DFT results

Q: What does DFT-PBEsol give for NbRb2SeBrCl4 in I4mm?
A: The harmonic mean of the directional hole effective masses is 1.718 m0, the G_Hill is 6.45 GPa, the Young's modulus (Voigt–Reuss–Hill average) is 16.55 GPa, the elastic constant C11 is 25.30 GPa, the elastic constant C12 is 5.74 GPa and the elastic constant C13 is 9.01 GPa.

Task: estimate the DFT-r2SCAN result for Cu2GeS3 in Cmc21 (remark: doubtful).
Answer: harmonic mean of the directional hole effective masses 0.367 m0

Q: What does SCAN+rVV10 give for CaMg2NAs in P4/mmm?
A: The harmonic mean of the directional hole effective masses is 0.158 m0.

Q: What does r²SCAN+D3(BJ) give for LuAlBr2Cl4 in P1 (remark: doubtful)?
A: The harmonic mean of the directional hole effective masses is 1.960 m0.

Q: What does DFT-r2SCAN give for GaB3N4 in P-43m?
A: The harmonic mean of the directional hole effective masses is 0.640 m0, the max. Γ phonon freq. (computed cell) is 1039 cm-1 and the enthalpy of mixing ΔH_mix from the F-43m end members GaN and BN is 345.4 meV atom⁻¹.

Task: estimate the DFT-r2SCAN result for ZnSr4O5 in I4 (remark: doubtful).
Answer: harmonic mean of the directional hole effective masses 1.696 m0

Q: What does DFT-r2SCAN give for SnBa2F8 in C2/m (remark: doubtful)?
A: The harmonic mean of the directional hole effective masses is 2.801 m0.

Q: What does DFT-r2SCAN give for Mg7S2Se2Te3 in C2/m?
A: The harmonic mean of the directional hole effective masses is 0.422 m0.